{"formula": "monoclinic zirconia", "sg": "P21/c, No. 14", "case": "complex of hafnium replacing zirconium and scandium replacing zirconium, charge -1, atom: Sc with 7 O at 2.07 to 2.33 Å, part of the defect", "xc": "HSE06 ΔSCF on r²SCAN geometries", "remark": "such values missed their lab check, which had only other elements", "core-level Sc 2p binding-energy shift (relative to Sc on Zr's site at charge -1) [eV]": 0.01}